r²SCAN run on La4Ru2Au intermetallic [Cc] finished: lanthanum 5d occupation number per atom = 2.1, normalized first moment of the occupied La 5d projected density of states about EF = -1.96 eV, lanthanum 4f occupation number per atom = 0.2, normalized first moment of the occupied La 4f projected density of states about EF = -1.75 eV, ruthenium 4d occupation number per atom = 7.4, normalized first moment of the occupied Ru 4d projected density of states about EF = -1.98 eV